Computed values

Compound  Symmetry  Functional  E_f [eV atom⁻¹]
Gd₂YCuAl₃Si₂  Amm2, No. 38  r2SCAN meta-GGA  -0.65
Cu₂Al₆O₅(BO₃)₄  Cm, No. 8  r²SCAN+U  -2.80
LaMgIrO₆  P312, No. 149  r2SCAN meta-GGA  -2.00
In₃Ga₅O₁₂  Ia3̄d, No. 230  r2SCAN meta-GGA  -1.96